Calculated properties

Crystal, Symmetry, Case, Method, Remark, E_surf [J m-2]
CrB-type YGe(100), "Cmcm, orthorhombic", 4.2 Å thick film, HSE06, doubtful: it includes the strain energy of another functional's geometry, 1.52